Calculated properties

crystal  space group  method  result
KSmSeS  R3m  r²SCAN+rVV10  hole mass (in the ab plane) 0.59 m_e; hole mass (along c) 3.3 m_e
K2AgFeF6  R-3  r²SCAN+U  hole mass (in the ab plane) 2.0 m_e; hole mass (along c) 2.2 m_e
rubidium silver telluride (RbAgTe)  Pmma, #51  r²SCAN+rVV10  hole mass (along b) 0.45 m_e; hole mass (along c) 1.2 m_e; hole mass (along a) 1.2 m_e
gold iridium sulfide (AuIrS₂)  R3̄m, #166  r2SCAN meta-GGA  hole mass (in the ab plane) 0.96 m_e; hole mass (along c) 0.47 m_e
barium tungsten nitride (BaWN₃)  P2₁/c, #14  r2SCAN meta-GGA  hole mass (at 8° from the normal to the bc plane) 0.63 m_e; hole mass (along b) 2.3 m_e; hole mass (at 8° from c) 4.6 m_e
copper magnesium plutonium oxide (CuMgPu₂O₈)  Cmmm, #65  r2SCAN meta-GGA  hole mass (along c) 0.85 m_e; hole mass (along a) 9.5 m_e; hole mass (along b) 10 m_e
intermetallic Nb₂Rh₂InBi  I4̄2d, #122  r2SCAN meta-GGA  hole mass (in the ab plane) 0.34 m_e; hole mass (along c) 1.5 m_e
rubidium lithium zinc oxide (RbLiZnO₂)  I4̄m2, #119  r2SCAN meta-GGA  hole mass (in the ab plane) 3.5 m_e; hole mass (along c) 3.3 m_e